V5Pt (C2/m), (11-2) surface by DFT (r2SCAN) => surface energy 2.80 J/m2
FeMn2B2 (P4/mbm, #127) by PBEsol+DMFT at 600 K with a fixed double counting, paramagnetic => paramagnet's gap by DMFT 0.0 eV, mass enhancement by DMFT 3.37, electronic heat capacity coefficient γ by DMFT, per formula unit 86.4 mJ/(mol K²), largest instantaneous local moment along one axis by DMFT 2.32 μB, lasting local moment by DMFT 1.38 μB